Ag9 In1 Sn2 (P-6m2, hexagonal), +3% biaxial strain in the (0001) plane
functional: r2SCAN meta-GGA
strain perpendicular to the (0001) plane: -2.660 %

Au1 Pd2 Te6 (P-31m, trigonal), -1.2% biaxial strain in the (0001) plane
functional: r2SCAN meta-GGA
strain perpendicular to the (0001) plane: 1.418 %